DFT results

| compound | case | functional | remark | result |
|---|---|---|---|---|
| (001)-oriented monoclinic HfO2 after surface hydroxylation (7.6 × 10¹⁴ OH/cm² in bridging sites) | Mo atom (in F5Mo; bonded to 5 F, and to O of the surface) of reacted MoF6 (split into F5MoO (with O from the slab, on Hf) and F (on Hf)), 0.95 nm⁻² coverage | r2SCAN+rVV10 | other products may be lower | min. Mo-F bond distance 1.85 Å; longest Mo–F bond length 2.15 Å; molybdenum–oxygen bond distance to the surface 1.66 Å; height above the topmost non-hydrogen atom of the adsorbate-free surface 2.8 Å |
| bare Cu(111) slab | Mo atom (in F5Mo; bonded to 5 F, and to Cu of the surface) of the adsorbed product of the step MoF6 → MoF5* + F*, 1.14 nm⁻² coverage | r2SCAN+rVV10 | may be in another magnetic state; the product may have lower forms | min. Mo-F bond distance 1.85 Å; longest Mo–F bond length 2.04 Å; molybdenum–copper bond distance to the surface 2.55 Å; height above the topmost non-hydrogen atom of the adsorbate-free surface 2.3 Å |